Simulation summary

formula  system  theory  remark  result
(1$\bar{1}$02) face of alpha-phase Al$_2$O$_3$, hydroxylated to 4.1 terminally bound and 4.1 bridge-bonded OH per nm²  surface Al atom (bonded to 5 O, and to Cl of the adsorbate; 1.6 Å below the adsorbate-free surface's top heavy atom) beside reacted SiCl4 (split into Cl3Si (on O) and Cl (on Al)), coverage 0.82 per nm²  HSE06 ΔSCF on r²SCAN+rVV10 geometries  its lab check passed, but had no case like this; its calibration, in a metal, may not carry over; other products may be lower  Al 2p3/2 core-level binding energy (CLBE, from the surface's pre-adsorption vacuum level, aligned to one measured peak) 79.21 eV
adsorbate-free Al(111)  surface Al atom (bonded to 6 Al, and to Cl of the adsorbate; 0.3 Å above the adsorbate-free surface's top heavy atom) beside the adsorbed product of the step TiCl4 → TiCl3* + Cl*, coverage 0.91 per nm²  RPBE ΔSCF on r²SCAN+rVV10 geometries  its lab check passed, but had no case like this; the product may have lower forms  E$_B$(Al 2p3/2) (E$_F$ = 0, calibrated to one experimental line) 73.07 eV; Al 2p3/2 CLS relative to the substrate component 0.42 eV